We ran r2SCAN meta-GGA on monoclinic Au1 B6 Na5 Nd4 O18 [Cm] and found that its volume per atom is 12 Å³ per atom.
When cubic Co8 Fe3 Ge4 Ti1 (210) [Pm-3m] is calculated with r2SCAN meta-GGA, the specific surface energy is 2.3 J/m2.
We ran r2SCAN meta-GGA on NaCa3SiS3 [P-42m] and found that its shear modulus G is 30 GPa and its Young's modulus (Y) is 73 GPa.
We ran r2SCAN+rVV10 on tetragonal As1 K1 Mg1 (001) [P4/nmm] and found that its semi-local DFT ionization potential (IP) is 2.17 eV and its electron affinity (semilocal DFT) is 0.39 eV.
We ran HSE06 hybrid DFT on K8Bi7SbO24 [R3] and found that its total magnetic moment per atom is 0.0 μB per atom.
When hexagonal As1 Ga1 Se1 Si1 [P-6m2] is calculated with HSE06+D3, the total magnetic moment per atom is 0.0 μB per atom.
When Bi3AlO6 [Cc] is calculated with r2SCANh, the formation energy per atom is -1.7 eV per atom.
We ran HSE06 hybrid DFT on hexagonal Mg2 N2 Sr1 [P63/mmc] and found that its computed E_g^dir is 2.58 eV, its ρ is 3.84 g/cc and its decomposition energy (negative if stable) is 23 meV/atom.
We ran r2SCAN meta-GGA on the (0001) surface of Ti2Pt2N [P-3m1] and found that its workfunction is 4.3 eV.
We ran r2SCAN meta-GGA on tetragonal As2 O1 Sr4 [I4/mmm] and found that its volume per atom is 27 Å³ per atom.
We ran DD-RSH-CAM, as a correction to r2SCAN+rVV10 on triclinic As2 Cl1 F1 Ge2 S6 (001) [P-1] and found that its IP (DD-RSH-CAM) is 7.78 eV and its depth of the DD-RSH-CAM conduction band minimum below the vacuum level is 4.26 eV.
When orthorhombic Ba8 Cu12 O25 Y4 [Cmmm] is calculated with r2SCAN meta-GGA, the formation energy per atom is -2.1 eV per atom.
When monoclinic Bi3 Cl10 O10 Y7 [Pm] is calculated with r2SCAN meta-GGA, the shear modulus G is 29 GPa and the Young's modulus (Y) is 72 GPa.
We ran r2SCAN+rVV10 on rhombohedral F6 S1 Sn4 [R3] and found that its volume per atom is 19 Å³ per atom.
When orthorhombic Ca2 Cu2 Mg1 (100) [Immm] is calculated with r2SCAN meta-GGA, the specific surface energy is 0.7 J/m2.
When tetragonal Ge2 Ir4 La1 Rb1 Si2 [P4/mmm] is calculated with r2SCAN meta-GGA, the volume per atom is 21 Å³ per atom.
We ran r2SCAN meta-GGA on the (10-11) surface of LiMoO3 [R3c] (remark: on the O side of (10−11), nearest to Mo and O) and found that its E_a(NH3(g) dissociative adsorption, r2SCAN) is 0.00 eV, its dissociation barrier of adsorbed NH3 (r2SCAN) is 1.05 eV, its E_TS for NH3 dissociation in r2SCAN is 0 eV and its NH3 dissociated-state energy with the fragments next to each other (r2SCAN meta-GGA) is -0.07 eV.
We ran r2SCAN meta-GGA on tetragonal Cr2 Ti1 (110) [I4/mmm] and found that its specific surface energy is 2.2 J/m2.
We ran r2SCAN meta-GGA on the (120) surface of GeSCl2 [Pna21] and found that its specific surface energy is 0.0 J/m2.
We ran r2SCAN meta-GGA on monoclinic Mg2 N3 Ta1 [C2/m] and found that its computed band gap is 1.5 eV.
When rhombohedral H3 Rb8 S1 [R-3m] is calculated with r2SCAN+rVV10, the total magnetic moment per atom is 0.0 μB per atom.
We ran r2SCAN meta-GGA on tetragonal As1 Ca1 Ga1 O4 Sr2 Zn1 [P4/nmm] and found that its volume per atom is 16 Å³ per atom.
We ran r2SCAN+rVV10 on tetragonal lithamide (001) [P-421m] and found that its semi-local DFT ionization potential (IP) is 4.92 eV and its electron affinity (semilocal DFT) is 0.90 eV.
When BaTb2O4 [C2/m] (no spin) is calculated with r2SCAN meta-GGA, the ρ is 7.70 g/cc.